{"formula": "Nb6WC2O5", "sg": "P3m1", "case": "in the unit cell of Nb6WC2N5", "xc": "PBEsol", "mean distance to the nearest neighbour [Å]": 2.174, "mean distance from the O site to its 6 nearest neighbours [Å]": 2.235}
{"formula": "YTlOSe", "sg": "Pmm2", "case": "ε_biax = +1.6% in the (010) plane, all other strains zero", "xc": "PBE", "mean distance to the nearest neighbour [Å]": 2.528}
{"formula": "YLuO3", "sg": "P3m1", "case": "ε_biax = +3% in the (0001) plane, all other strains zero", "xc": "PBE", "mean distance to the nearest neighbour [Å]": 2.311, "shortest distance from Lu to its first shell of neighbours [Å]": 2.225, "longest distance from Lu to its first shell of neighbours [Å]": 2.254}
{"formula": "1T-VTe2", "case": "+3% [0001] uniaxial strain, lateral dimensions fixed", "xc": "PBE+D3(BJ)", "mean distance to the nearest neighbour [Å]": 2.683, "shortest distance from Te to its first shell of neighbours [Å]": 2.683, "longest distance from Te to its first shell of neighbours [Å]": 2.683}
{"formula": "AgCuBr2", "sg": "R-3m", "case": "in the unit cell of AgCuCl2", "xc": "PBEsol", "mean distance to the nearest neighbour [Å]": 2.564, "mean distance from the Br site to its 6 nearest neighbours [Å]": 2.616}
{"formula": "PdNi3GeSi3", "sg": "Pm", "case": "+2% [010] uniaxial strain, lateral dimensions fixed", "xc": "PBE", "mean distance to the nearest neighbour [Å]": 2.355, "shortest distance from Si to its first shell of neighbours [Å]": 2.273, "longest distance from Si to its first shell of neighbours [Å]": 2.704}
{"formula": "CdZnSeTe", "sg": "R3m", "case": "ε_biax = +1.6% in the (0001) plane, all other strains zero", "xc": "PBE", "mean distance to the nearest neighbour [Å]": 2.601, "shortest distance from Te to its first shell of neighbours [Å]": 2.706, "longest distance from Te to its first shell of neighbours [Å]": 2.866}
{"formula": "SrTiO3", "sg": "P4/mbm", "case": "in the unit cell of SrHfO3", "xc": "PBEsol", "mean distance to the nearest neighbour [Å]": 2.197, "mean distance from the Ti site to its 6 nearest neighbours [Å]": 2.036}
{"formula": "NbW3Se8", "sg": "Imm2", "case": "+4.5% shear strain between [001] and [010]", "xc": "PBE+D3(BJ)", "mean distance to the nearest neighbour [Å]": 2.540, "shortest distance from Se to its first shell of neighbours [Å]": 2.529, "longest distance from Se to its first shell of neighbours [Å]": 2.587}
{"formula": "CoAuSi4", "sg": "R-3m", "case": "ε_biax = +1.6% in the (10-10) plane, all other strains zero", "xc": "PBE", "mean distance to the nearest neighbour [Å]": 2.375, "shortest distance from Co to its first shell of neighbours [Å]": 2.304, "longest distance from Co to its first shell of neighbours [Å]": 2.397}
{"formula": "MgCdZn2Te4", "sg": "Cm", "case": "ε_biax = +2.25% in the (001) plane, all other strains zero", "xc": "PBE", "mean distance to the nearest neighbour [Å]": 2.754, "shortest distance from Te to its first shell of neighbours [Å]": 2.706, "longest distance from Te to its first shell of neighbours [Å]": 2.903}
{"formula": "FeCoTe2", "case": "freestanding sheet, biaxial in-plane strain ε = +0.75%", "xc": "PBEsol", "remark": "doubtful", "mean distance to the nearest neighbour [Å]": 2.464, "height between the outermost atoms [Å]": 3.148, "shortest distance from Fe to its first shell of neighbours [Å]": 2.464, "longest distance from Fe to its first shell of neighbours [Å]": 2.680}